crystal & space group & case & functional & calculated electronic band gap [eV] & measured \\
\hline
tetragonal CaTiIr & P4/nmm, No. 129 & - & r2SCAN & 0.00 & - \\
hexagonal Ga2S3 & - & +2% (11-20) biaxial strain, out-of-plane dimension fixed & HSEsol & 2.73 & unstrained Ga2S3 (Cc): band gap 3.2 eV \\
tetragonal LiCaP & P4/nmm, No. 129 & - & r2SCAN & 1.41 & - \\
tetragonal Fe7CoN2 & I4/mmm, No. 139 & - & r2SCAN & 0.00 & - \\
trigonal K3H2F & P-3m1, No. 164 & - & r2SCAN0 & 5.62 & - \\
Ti3MoN4 & P-6m2 & on the lattice of W3MoN4 & HSE06 & 0.00 & - \\
Cd2HgZnSe4 & Cm & -1.6% biaxial strain in the (001) plane & HSE06 & 1.09 & - \\
tetragonal CuCd2GaTe4 & I-42m, No. 121 & - & r2SCAN & 0.76 & - \\